Computed values

compound	system	theory	remark	common logarithm of the net per-site reaction rate in s⁻¹ at 150 °C, competition from other reactions ignored	common logarithm of the net per-site reaction rate in s⁻¹ at 250 °C, competition from other reactions ignored	common logarithm of the net per-site reaction rate in s⁻¹ at 350 °C, competition from other reactions ignored	common logarithm of the net per-site reaction rate in s⁻¹ at 450 °C, competition from other reactions ignored
methylated amorphous SiO2 (a model of SiOCH), with 2.8 Si-CH3 and 1.4 OH per nm², carrying the product of O-H* + Mo(PhEt)2 → O-Mo(PhEt)(PhEt·H)*	reaction Mo(PhEt)(PhEt·H)* + H2 → MoH(PhEt)(PhEt·H)* + H* (with that H on an atom that held the fragment), 1.45 nm² cell, gas at 10 Pa	transition-state theory on r2SCAN+rVV10	not checked against measurements; a by-product's leaving isn't counted; a lower path may exist; a product has no bond to the surface, and might desorb; one patch of a glass that a learned potential made; other bonds change too; the precursor's own reaction is doubtful; the product can fall back, so it assumes a further step that takes 1 s; the slab may have a lower form; with estimated vibrations	-10.7	-10.8	-10.9	-11.1